[HSE06] InKO2 [#194], +2% biaxial strain in the (11-20) plane, other dimensions held: lowest optical phonon at the zone centre (negative if imaginary) = 45.58 cm⁻¹
[PBEsol] CaSbN [#11]: lowest optical phonon at the zone centre (negative if imaginary) = 80.64 cm⁻¹
[WC] Ga2AgNaTe4 [#82], -2.25% biaxial strain in the (001) plane: lowest optical phonon at the zone centre (negative if imaginary) = 20.81 cm⁻¹
[PBEsol] BeMg2O3 [Imm2]: lowest optical phonon at the zone centre (negative if imaginary) = 204.9 cm⁻¹